First-principles data

Ba2Li6In (P-3m1), +3% uniaxial strain along [0001] by r2SCAN+D3(BJ)-ATM (remark: doubtful: the k-mesh, or the interpolation on it, may be too coarse) -> mean density of states in a window of roughly ±0.2 eV centred on EF 0.497 states/eV per atom
Ag4Hg5Al (P4/mmm), on the lattice of Ag4Zn5Al by r2SCAN (remark: doubtful) -> mean density of states in a window of roughly ±0.2 eV centred on EF 0.235 states/eV per atom